Computed values

Formula  System  Method  Remark  Adsorption energy before reaction (negative if bound) [eV]  Reaction energy (from the separated reactants to the separated products) [eV]  Reaction energy (from the separated reactants to the separated products, at the best site found) [eV]  Reaction energy (from the separated reactants to the adsorbed products, before desorption) [eV]
(0001) surface of β-Si3N4 terminated by F (6.0 nm⁻²) and NH (6.0 nm⁻²)  etch step (*N)SiF3 + COF2(g) → *N(COF) + SiF4(g) (COF2 breaking the last Si-N back bond; once the site has reacted with 2 HF), 1.50 nm² surface cell  rev-vdW-DF2//r²SCAN+rVV10  not checked against measurements  -0.33  -0.90  -1.09  -1.17